First-principles data

compound; system; method; remark; result
substitutional Zr on the W site with an adjacent H adatom in freestanding single-layer 2H-WSe2; -; HSE06 hybrid DFT; "the same atoms are lower as another defect; such sites, shapes and spins missed their lab check"; "Bader charge of Zr for the defect in charge state -1 1.73 e; d_NN(H–Se), q = -1 1.61 Å; Bader charge of H for the defect in charge state -1 -0.07 e"
clean monoclinic ZrO2(-111) surface; top Zr atom (originally bonded to 6 O) carrying 3 OCH3 (the surface has 3 H on its O atoms), 1.33 nm² slab cell; r2SCAN+rVV10; a state may be metastable; "q_Bader(Zr) 2.69 e; combined Bader charge of the ligands -2.06 e; outward movement of the Zr atom 0.14 Å; minimum Zr-surface bond length 2.08 Å; remaining back-bond count of the Zr atom to the surface 4"
β-ZrF4(100); top Zr atom (originally bonded to 6 F) carrying 2 C2H5 (the surface has 2 F fewer), 1.54 nm² cell; r2SCAN+rVV10; -; "q_Bader(Zr) 2.50 e; combined Bader charge of the ligands -0.84 e; outward movement of the Zr atom 0.17 Å; minimum Zr-surface bond length 2.10 Å; remaining back-bond count of the Zr atom to the surface 5"
β-ZrF4 (100) surface; top Zr atom (originally bonded to 6 F) carrying 3 NH2 (the surface has 3 F fewer), 1.54 nm² slab cell; r2SCAN+rVV10; a state may be metastable; "q_Bader(Zr) 2.69 e; combined Bader charge of the ligands -1.64 e; outward movement of the Zr atom 0.02 Å; minimum Zr-surface bond length 2.09 Å; remaining back-bond count of the Zr atom to the surface 3"